Calculated properties

double perovskite Cs2BiCuCl6 by HSEsol => formation energy -1.46 eV per atom
SrCuGaN2 (space group P3m1) by DFT (r2SCAN) => formation energy -0.26 eV per atom
ZrRh4Ir (space group Cmmm, #65) by DFT (r2SCAN) => formation energy -0.47 eV per atom
Sr2SnC3 (space group Pbam, #55) by r2SCAN+rVV10 => formation energy -0.30 eV per atom